Computed values

According to transition-state theory on rev-vdW-DF2//r2SCAN+rVV10, the reaction Ru(EtCp)(dmpd) → Ru(dmpd)* + EtCp* (Ru(EtCp)(dmpd) = (2,4-dimethylpentadienyl)(ethylcyclopentadienyl)ruthenium) at a full inhibitor layer of pyridine (bound by pyridine → C5H4N* + ½ H2; 4.5 per nm²), less one molecule per cell, on pristine TiN(100) (in-plane cell area 1.78 nm², pressure of the gas 10 Pa) (remark: not checked against measurements; from a constrained structure, not a true saddle; with estimated vibrations) has a log10 of the reactive sticking probability at 250 °C of -61.6.